Simulation summary

r²SCAN+rVV10 predicts that a shorted metal-ferroelectric-metal structure of Pca2_1 Hf0.5Zr0.5O2(001) with Ti-terminated TiN(111) as top and bottom electrodes (8 cation planes thick, ordered alloy, rock-salt TiN strained to fit the film, abrupt single-domain model, polarization counted from cubic fluorite, with Zr in place of all the outermost cations at its top interface, at the top electrode) (remark: this method missed its lab check; includes any change in the interface's bonding) has an eff. screening length of 0.059 Å.